With r²SCAN+rVV10, we obtain for Pd2Au2MoTe5 in P-1 (no spin) a density ρ of 9.40 g/cm3, an atomization energy per atom of 3.72 eV per atom and a density of states at the Fermi level of 0.284 per eV per atom.
With r²SCAN, we obtain for Ga6B in C2/m a density ρ of 5.83 g/cm3, a ΔE vs. competing phases of 44 meV atom⁻¹, an atomization energy per atom of 3.27 eV per atom and a density of states at the Fermi level of 0.15 per eV per atom.
Calculations on orthorhombic Hg$_{2}$XeF$_{6}$ in Cmce, #64 with r²SCAN yield a density ρ of 6.82 g/cm3, a ΔE vs. competing phases of 62 meV atom⁻¹ and an atomization energy per atom of 1.90 eV per atom.
With r²SCAN, we obtain for hexagonal tantalum nitride in P$\bar{6}$, #174 a density ρ of 14.65 g/cm3, an atomization energy per atom of 7.70 eV per atom and a density of states at the Fermi level of 0.06 per eV per atom. Experiment gives TaN (hexagonal, P-62m) a cohesive energy of 7.8 eV per atom (atomization enthalpy at 298 K, thermochemical cycle). Experiment gives TaN (phase not stated) a density of 13.8 g/cm³ (given as specific gravity).
Calculations on monoclinic monocalcium aluminate in P2$_{1}$/m, #11 with r²SCAN yield a density ρ of 3.64 g/cm3, a ΔE vs. competing phases of -13 meV atom⁻¹ and an atomization energy per atom of 6.27 eV per atom. When CaAl2O4 (monoclinic, P21/c) is measured, the density is 2.98 g/cm³ (298 K).
Calculations on trigonal Cr$_{2}$Bi$_{3}$ intermetallic in P$\bar{3}$m1, #164 with r²SCAN+rVV10 yield a density ρ of 9.14 g/cm3, a ΔE vs. competing phases of 45 meV atom⁻¹, an atomization energy per atom of 2.98 eV per atom and a density of states at the Fermi level of 0.20 per eV per atom.
Calculations on monoclinic NbTa$_{4}$Ti$_{5}$Cu$_{5}$O$_{25}$ in P2$_{1}$, #4 with r²SCAN yield a density ρ of 5.37 g/cm3, a ΔE vs. competing phases of 44 meV atom⁻¹ and an atomization energy per atom of 6.44 eV per atom.
Calculations on ZnSnS in Pmm2 with r²SCAN+rVV10 yield a density ρ of 5.50 g/cm3, a ΔE vs. competing phases of 82 meV atom⁻¹, an atomization energy per atom of 3.31 eV per atom and a density of states at the Fermi level of 0.18 per eV per atom.
With r²SCAN+rVV10, we obtain for cubic copper cadmium manganese oxide (Cu$_{2}$CdMn$_{3}$O$_{8}$) in P4$_{3}$32, #212 a density ρ of 6.04 g/cm3, a ΔE vs. competing phases of 25 meV atom⁻¹ and an atomization energy per atom of 4.70 eV per atom.
With r²SCAN+rVV10, we obtain for trigonal silver gallium niobium sulfide (AgGaNb$_{2}$S$_{5}$) in P3m1, #156 a density ρ of 4.92 g/cm3, a ΔE vs. competing phases of 46 meV atom⁻¹, an atomization energy per atom of 4.89 eV per atom and a density of states at the Fermi level of 0.31 per eV per atom.
Calculations on monoclinic niobium vanadium oxide (NbV$_{7}$O$_{8}$) in C2/m, #12 with r²SCAN+U yield a density ρ of 5.89 g/cm3 and a ΔE vs. competing phases of 147 meV atom⁻¹.
With r²SCAN, we obtain for trigonal Ra$_{2}$SiO$_{4}$ in P$\bar{3}$m1, #164 a density ρ of 7.04 g/cm3, a ΔE vs. competing phases of 95 meV atom⁻¹ and an atomization energy per atom of 5.78 eV per atom.
Calculations on monoclinic barium gold gallium selenide (BaAuGaSe$_{3}$) in C2/m, #12 with r²SCAN yield a density ρ of 6.24 g/cm3, a ΔE vs. competing phases of 43 meV atom⁻¹ and an atomization energy per atom of 3.78 eV per atom.
Calculations on Y2In3N5 in Cmc21 with r²SCAN yield a density ρ of 5.96 g/cm3, a ΔE vs. competing phases of 99 meV atom⁻¹ and an atomization energy per atom of 4.68 eV per atom.
Calculations on rhombohedral francium manganese chloride (Fr$_{4}$MnCl$_{6}$) in R$\bar{3}$c, #167 with r²SCAN+U yield a density ρ of 4.62 g/cm3 and a ΔE vs. competing phases of 11 meV atom⁻¹.
With r²SCAN+rVV10, we obtain for monoclinic Bi$_{2}$PoTe$_{2}$ in P2$_{1}$/m, #11 a density ρ of 8.23 g/cm3, a ΔE vs. competing phases of -1 meV atom⁻¹ and an atomization energy per atom of 2.75 eV per atom.